Computed values

CaMg5Sc4 (space group P4/mmm), neutral Mg vacancy (site 2 of 3), 40-atom cell by DFT-LDA -> D(E) averaged from about 0.4 eV below to about 0.4 eV above EF 1.101 states/eV per atom
PdYGe₂ (space group P2₁/m, monoclinic), Zr_Y defect, 1 of 8 replaced by DFT (PBEsol) -> D(E) averaged from about 0.4 eV below to about 0.4 eV above EF 0.350 states/eV per atom